DFT results

Calculations on H$_{8}$N$_{2}$ClF [F$\bar{4}$3m] with r²SCAN (remark: doubtful: the cell and its end members may not have kept one structure) yield a mixing energy relative to H$_{4}$NF and H$_{4}$NCl in the P$\bar{4}$3m structure of 44.12 meV atom⁻¹.

Calculations on TaSe$_{2}$H [R3m] with rev-vdW-DF2 yield an average volume per atom of 17 Å3/atom.